Compound	Space group	System	Functional	Remark	Result
Mn2FeV3(PO4)6	P1	-	r2SCAN+U	-	average net Bader charge per Mn atom 1.64 e; average net Bader charge per Fe atom 2.07 e; average net Bader charge per V atom 2.25 e; average net Bader charge per P atom 3.90 e; average net Bader charge per O atom -1.48 e
AgHgInF6	P42nm	-	r2SCAN shifted to the HSE06 gap	-	ordinary refractive index at 589 nm 1.65; index of refraction along c at a wavelength of 589 nm 1.66
Ra2AgF8	No. 71	-	DFT (r2SCAN)	-	distance to the convex hull 34 meV atom⁻¹; E_coh per atom 3.86 eV/atom; density 6.64 g/cm^3; heat of formation with spin-orbit effects included -2.691 eV/atom
Mn4OF6	No. 137	-	r2SCAN+U	-	stiffness coefficient c11 162 GPa; stiffness coefficient c12 97.9 GPa; stiffness coefficient c13 75.9 GPa; stiffness coefficient c33 169 GPa; stiffness coefficient c44 36.6 GPa; stiffness coefficient c66 51.0 GPa
Ba5PbP2	I4/mcm	-	hybrid DFT (HSE06)	-	calculated electronic band gap 0.17 eV
Zr6Sn2Si	No. 189	-	DFT (r2SCAN)	-	ε″ (interband, 0.5 eV) 37; ε″ (interband, 0.75 eV) 31; ε″ (interband, 1 eV) 33; ε″ (interband, 1.25 eV) 33; ε″ (interband, 1.5 eV) 30; ε″ (interband, 2 eV) 17
MnP2O7	No. 4	-	r2SCAN+U	-	spacing between the uppermost valence band and the next one of like spin 0.00 eV
C14H16BrNO4	No. 4	-	r2SCAN+rVV10	-	energy spacing of the two uppermost valence bands 0.13 eV
YNiCu	No. 51	-	DFT (r2SCAN)	-	Re ε_r at 633 nm wavelength -5.4; optical dielectric constant (imaginary part, 633 nm) 21
Zn4FeSe5	No. 160	-	DFT (r2SCAN)	-	mean atomic volume 22.7 A^3/atom
C5H4BrNO3	No. 33	-	r2SCAN+rVV10	-	hole eff. mass (c direction) 13 m_e; m*_h,a 14 m_e; effective mass of holes in the b direction 30 m_e
Sr4SbAsI2	No. 10	-	r2SCAN+rVV10	-	As 4p electron count per atom (filled states) 5.0; centre of gravity of the occupied As 4p states with respect to the top of the valence band -0.90 eV; I 5p electron count per atom (filled states) 5.7; centre of gravity of the occupied I 5p states with respect to the top of the valence band -4.05 eV
CsInIBr	No. 6	-	r2SCAN+rVV10	-	shortest In–I bond length 3.04 Å; shortest In–Br bond length 3.15 Å; shortest Cs–I bond length 3.70 Å
rocksalt MnSe	-	-	DFT (r2SCAN)	-	net magnetic moment μ 0.00 μB per atom
C4H8Cl2O2Sn	No. 14	119Sn Mössbauer parameters	r2SCAN+rVV10	-	chemical isomer shift of tin relative to SnO2 or CaSnO3 1.46 mm/s; Sn quadrupole splitting 4.17 mm/s; principal EFG component V_zz at the Sn site -48.9 ×10²¹ V/m²; asymmetry parameter η of the Sn EFG tensor 0.43
LaAgAl3	No. 107	-	DFT (r2SCAN)	metallic, and in good metals electrons carry most of the heat	bulk-to-shear modulus ratio 1.74; longitudinal sound velocity 5.29 km/s; transverse acoustic velocity 3.02 km/s; average sound speed v_avg 3.35 km/s; Debye temperature θ_D 361 K; minimal lattice thermal conductivity (k_min) 0.83 W m-1 K-1
Pb2ZnO2Cl2	No. 12	-	r2SCAN+rVV10	-	calculated E_g (direct) 3.05 eV; calculated band gap with SOC 2.70 eV
TmRu2Si2	No. 139	-	DFT (r2SCAN)	-	ρλ along the worst axis 15.7 ×10⁻¹⁶ Ω m²
Li2Pd3P	R-3m	-	DFT (r2SCAN)	-	avg. Bader vol. (Li) 3.8 Å3; avg. Bader vol. (Pd) 22.2 Å3; avg. Bader vol. (P) 16.7 Å3
Cs3Er(AsO4)2	P-3m1	-	r2SCAN shifted to the HSE06 gap	4f levels left out	optical absorption edge at 1 μm⁻¹ (direct transitions only) 6.77 eV; calculated E_onset − E_g 0.89 eV; optical absorption edge at 10 μm⁻¹ (direct transitions only) 7.15 eV; direct contribution to the absorption coefficient at 589 nm 0.00 per μm; ideal solar cell efficiency for a 0.5 μm thick absorber with direct absorption only 0.0 %
wurtzite-derived MgGeN2	-	-	DFT (r2SCAN)	-	B_0 162 GPa
CsCuBrF2	Cmcm	-	r2SCAN+U	-	net magnetic moment μ 0.00 μB per atom
CaCdMnF6	No. 102	-	r2SCAN+U shifted to the HSE06 gap	-	optical absorption edge at 1 μm⁻¹ (direct transitions only) 5.10 eV; calculated E_onset − E_g 1.05 eV; optical absorption edge at 10 μm⁻¹ (direct transitions only) 7.76 eV; direct contribution to the absorption coefficient at 589 nm 0.00 per μm; ideal solar cell efficiency for a 0.5 μm thick absorber with direct absorption only 0.0 %
SrAu2O4	No. 88	-	DFT (r2SCAN)	-	E_form -1.25 eV/atom